{"compound": "Rh(CH2CHCH) on the (100) surface of rhodium", "method": "optB88-vdW//rev-vdW-DF2", "remark": "the same calculation in rev-vdW-DF2 missed its lab check", "formation energy E_f with respect to solid rhodium and gaseous CH4 and H2 [eV]": 2.81}
{"compound": "O-site F dopant in amorphous InGaZnO (In/Ga/Zn = 2/1/3)", "system": "O site, defect-free cell: d(O–Ga) = 1.86 Å, d(O–Zn) = 1.99, 2.07 Å, d(O–In) = 2.24 Å", "method": "DD-PBE0", "remark": "a learned potential made the glass; not checked against measurements; one site in one model", "Fermi level, counted upwards from the conduction band minimum, at which the ion takes two electrons and parts into a neutral O vacancy and a distant ion (charge +1) [eV]": -0.26}
{"compound": "ceria (CeO2)", "space_group": "Fm-3m, no. 225", "system": "point defect Sc_Ce, total magnetization (μB): 1 for q = 0, 0 for q = -1", "method": "HISS", "remark": "such values missed their lab check", "PL FWHM (0 K, electron capture, initial charge 0) [eV]": 0.53}
{"compound": "MoP", "space_group": "P-6m2, no. 187", "system": "point defect Au_P, rich limits from the elemental reference phases or the onset of spontaneous vacancy formation, neglecting secondary compound phases", "method": "r²SCAN", "remark": "not checked against measurements", "heat of solution of bulk gold at the Mo-rich limit [eV]": 2.21, "heat of solution of bulk gold at the P-rich limit [eV]": 3.63}
{"compound": "α-cristobalite SiO2(101) surface with 4.9 single silanol groups per nm²", "system": "band of the rock of CH3 bonded to two Al (mixed with the Si-O stretch of OH bonded to Al and Si; the higher in wavenumber of 2 such; one mode per cell) at the reacting site after the step O-SiMe3* + Al2Me6 → O-Al2Me5* + SiMe4 (earlier: SiMe3(NMe2) binds at O-H and loses NMe2 as HNMe2), slab model with a cell area of 1.6 nm²", "method": "GGA-PBEsol", "remark": "not checked against measurements; the product may have lower forms", "infrared intensity I⊥ (per cell, field perpendicular to the surface plane) [km/mol]": 1.3}
{"compound": "a-In-Zn-O (cation ratio In:Zn = 1:2)", "system": "Zn atom (bonded to 4 O; 3.30 Å from the defect) at an O vacancy holding two H (charge +2; as one H on metal and a hydroxyl; the missing O was bonded to 1 In and 3 Zn; nearest metals Zn at 1.9 Å, Zn at 2.0 Å, In at 2.2 Å, Zn at 2.2 Å and Zn at 2.8 Å)", "method": "r²SCAN", "remark": "not checked against measurements; a learned potential made the glass; without the cell's charged background, about 0.2 eV higher per unit of positive charge; with the core hole its sign may differ", "initial-state Zn 1s core-level binding energy shift relative to the Zn average in the defect-free film [eV]": 0.17, "initial-state chemical shift of the Zn 1s XPS binding energy from the same atom's defect-free value [eV]": 0.14}
{"compound": "wurtzite AlN", "space_group": "P6_3mc, no. 186", "system": "Li_Al-Zn_Al complex, charge -1, spin 1, about Cs symmetry, nucleus: N with 3 Al at 1.90 to 1.91 Å and 1 Li at 2.23 Å, with the most spin", "method": "DD-PBE0 on HSE06 geometries", "¹⁴N isotropic hyperfine coupling constant [MHz]": 9.96, "¹⁴N dipolar HFCC A_dip (A∥ = A_iso + 2A_dip) [MHz]": 17.7, "CQ(¹⁴N) [MHz]": 5.65, "site spin magnetisation (Voronoi-cell integration) [electrons]": 0.762}
{"compound": "HCOO on the (0001) surface of ruthenium precovered with 4.9 C2H5 species per nm²", "system": "periodic surface cell of 1.02 square nanometres", "method": "rev-vdW-DF2", "remark": "this method missed its lab check on clean surfaces; the layer has a lower arrangement that the search missed; the search may have missed a lower arrangement of the layer", "formation energy referenced to gas-phase H2O, CH4 and H2 [eV]": 0.48, "change in adsorption energy relative to the clean surface (positive = weaker binding) [eV]": -0.19}
{"compound": "V atom occupying an Ta site in amorphous Ta4N", "system": "average over sites", "method": "RPBE on r2SCAN geometries", "remark": "not checked against measurements; a learned potential made the glass", "formation energy of the substitutional atom, bulk V and Ta references [eV]": -0.19}
{"compound": "protonolysis reaction SiH(CH3)(OCH3)2(g) + CH3OH(g) → SiH(OCH3)3(g) + CH4(g)", "method": "transition-state theory with Eckart tunneling on ωB97M-V//ωB97X-D3(BJ)", "remark": "this method missed its lab check on rates", "log10(k∞/k_coll) at 100 °C": -26.8, "log10(k∞/k_coll) at 200 °C": -22.5, "log10(k∞/k_coll) at 300 °C": -19.6, "log10(k∞/k_coll) at 400 °C": -17.6}
{"compound": "wurtzite GaN", "space_group": "P6_3mc, no. 186", "system": "Fe_Ga-Ge_Ga complex, charge 0, spin 2, about C1 symmetry, nucleus: Ga with 4 N at 1.92 to 1.96 Å, 3.15 Å from the atom with the most spin, the higher in isotropic coupling's size of 2 such", "method": "HSE", "remark": "the isotropic part lacks core polarization", "principal value of A(⁶⁹Ga) closest to zero [MHz]": 9.07, "⁶⁹Ga principal hyperfine coupling constant (second largest in magnitude) [MHz]": 9.90, "gallium-69 hyperfine parameter along the principal axis of strongest coupling [MHz]": 11.8}
{"compound": "amorphous SiC:H with a hydrogen content of 42 at.% (simulation cell Si40C44H60)", "system": "reaction Si-Si + CH3OH → Si-OCH3 + H-Si of one molecule with one Si-Si bond, one 2.39 Å Si–Si bond picked for a low transition state, attacked Si bonded to 2 C and 2 Si, leaving Si bonded to 1 H, 2 C and 1 Si at 98°, 116° and 116° to the bond", "method": "rev-vdW-DF2 on r2SCAN+rVV10 geometries", "remark": "the same calculation in r2SCAN+rVV10 missed its lab check on reaction energies; the glass is a bond-switching model", "E(product) − E(empty glass) − E(free molecule) [eV]": -0.21}